DFT results

crystal, symmetry, system, method, remark, direction-averaged hole mass mh (harmonic mean) [mₑ]
monoclinic GaAlIn₂O₆, Cm, +0.75% isotropic strain within the (001) plane, PBEsol, doubtful, 6.088